Simulation summary

- BiIn3Te2 in I4/mmm: r2SCAN+rVV10 width of hyperbolic range 0.00 eV, mean interband ε2 from 800 to 2500 nm 19
- NbRuGa in P63/mmc: r2SCAN width of hyperbolic range 0.00 eV, mean interband ε2 from 800 to 2500 nm 42
- InGa3Sn3 in R-3: r2SCAN width of hyperbolic range 0.00 eV, mean interband ε2 from 800 to 2500 nm 99
- Y2Pd3 in Immm: r2SCAN width of hyperbolic range 0.00 eV, mean interband ε2 from 800 to 2500 nm 26
- Ni5SnAs in P4/mmm: r2SCAN width of hyperbolic range 0.00 eV, mean interband ε2 from 800 to 2500 nm 46
- Ca2Cu2Ga3 in C2/m: r2SCAN width of hyperbolic range 0.00 eV, mean interband ε2 from 800 to 2500 nm 34
- Sr2Ag2In3 in C2/m: r2SCAN width of hyperbolic range 0.00 eV, mean interband ε2 from 800 to 2500 nm 41
- Cu6Ga2Al in C2/m: r2SCAN width of hyperbolic range 0.00 eV, mean interband ε2 from 800 to 2500 nm 27
- BaPd4P2 in P42/mnm: r2SCAN width of hyperbolic range 0.00 eV, mean interband ε2 from 800 to 2500 nm 31
- Y6ZnS5 in C2/m: r2SCAN width of hyperbolic range 0.00 eV, mean interband ε2 from 800 to 2500 nm 23
- Sr2NiRhGa4 in Amm2: r2SCAN width of hyperbolic range 0.00 eV, mean interband ε2 from 800 to 2500 nm 38
- TiNbPd in P-3m1: r2SCAN width of hyperbolic range 0.00 eV, mean interband ε2 from 800 to 2500 nm 59
- Y2Ni2Si in C2/c: r2SCAN width of hyperbolic range 0.00 eV, mean interband ε2 from 800 to 2500 nm 38
- Sc4ZnS2 in Cmcm: r2SCAN width of hyperbolic range 0.00 eV, mean interband ε2 from 800 to 2500 nm 27
- Pd5CuAl4 in P4/mmm: r2SCAN width of hyperbolic range 0.00 eV, mean interband ε2 from 800 to 2500 nm 17
- LaSnSb2 in P4/mmm: r2SCAN+rVV10 width of hyperbolic range 0.00 eV, mean interband ε2 from 800 to 2500 nm 42
- Ni7InGe2 in I4/mmm: r2SCAN width of hyperbolic range 0.00 eV, mean interband ε2 from 800 to 2500 nm 48
- NiPdSn in P21/m: r2SCAN width of hyperbolic range 0.00 eV, mean interband ε2 from 800 to 2500 nm 40
- LaAg4In8 in I4/mmm: r2SCAN width of hyperbolic range 0.00 eV, mean interband ε2 from 800 to 2500 nm 66
- La4P2SeBr in P2/m: r2SCAN+rVV10 width of hyperbolic range 0.07 eV, mean interband ε2 from 800 to 2500 nm 13
- Sc4AuSbO in Cmcm: r2SCAN width of hyperbolic range 0.00 eV, mean interband ε2 from 800 to 2500 nm 34
- Sr3Zn2Al3 in Cmcm: r2SCAN width of hyperbolic range 0.00 eV, mean interband ε2 from 800 to 2500 nm 28
- Y5MgRh6 in Immm: r2SCAN width of hyperbolic range 0.00 eV, mean interband ε2 from 800 to 2500 nm 39
- Hf2V3Ru in P63/mmc: r2SCAN width of hyperbolic range 0.00 eV, mean interband ε2 from 800 to 2500 nm 57